## Ag2HfI2Cl4 (space group P2/c), S on Cl's site
the study of a defect in DD-RSH-CAM (on r2SCAN+rVV10's structures) results
defect's acceptor level by DD-RSH-CAM, above the valence-band top: 0.47 eV
defect's deepest level by DD-RSH-CAM, from the nearer band edge: 0.47 eV

## Zn3PCl2F (space group Pm, no. 6), H_{i}
the study of a defect in DD-RSH-CAM (with r2SCAN's lattice and size correction) results
defect's acceptor level by DD-RSH-CAM, above the valence-band top: 1.55 eV
defect's deepest level by DD-RSH-CAM, from the nearer band edge: 1.42 eV
interstitial hydrogen's donor level below the conduction-band bottom, by DD-RSH-CAM: 1.42 eV
formation energy of interstitial H⁺ at the valence-band top, from H2 gas, by DD-RSH-CAM: -0.32 eV

## NH4Cd2F5 (space group P21/m, no. 11), Vac_{F}
the study of a defect in DD-RSH-CAM (with r2SCAN+rVV10's lattice and size correction) results
defect's acceptor level by DD-RSH-CAM, above the valence-band top: 8.03 eV